Calculated properties

According to r²SCAN, tetragonal La₂InCd (space group P4/mmm, #123) (remark: without LO-TO splitting) has a top optical phonon of 102 cm⁻¹.
At the rSCAN level, tetragonal ScYInGa (space group P4mm, #99) shows an energy of formation of -0.60 eV per atom.
At the HSE level, Sc3TiZn4 (space group P4/mmm) (remark: doubtful: it includes the strain energy of another functional's geometry) shows an energy of formation of -0.32 eV per atom.
At the SevenNet-0 (machine-learned potential) level, rhombohedral Hf₃ZrN₃ (space group R3m, #160) shows an energy of formation of -1.53 eV per atom.
According to SevenNet-0 (machine-learned potential), tetragonal Ti₅SiMo₂Ru₄ (space group I4/mmm, #139) has an energy of formation of -0.65 eV per atom.
At the HISS level, rhombohedral Sr₂CuZn (space group R3m, #160) shows a density of states within about 0.2 eV of the Fermi level of 0.544 states/eV per atom and a mean Fermi velocity of 5.909 10⁵ m/s.
At the r2SCAN+D3(BJ) level, SrHOCl (space group P63mc) shows an energy of formation of -2.40 eV per atom.
At the HSE level, trigonal In₄Ga₂P₃As₃ (space group P3m1, #156) (at 3 GPa) shows a volume of 24.2 Å³ per atom.
At the TM level, Al2BP3 (space group I-4m2) shows a computed band gap of 0.88 eV.
At the rev-vdW-DF2 level, Al7P4Sb3 (space group R3m) (on the lattice of Ga7P4Sb3) shows a computed band gap of 0.24 eV.
According to BLYP, rhombohedral ordered Si₀.₅Ge₀.₅ (space group R3, #146) (at 2.5 GPa) has a volume of 20.8 Å³ per atom.
According to GGA-PBEsol, TaVGa2 (space group Amm2) has an energy of formation of -0.15 eV per atom.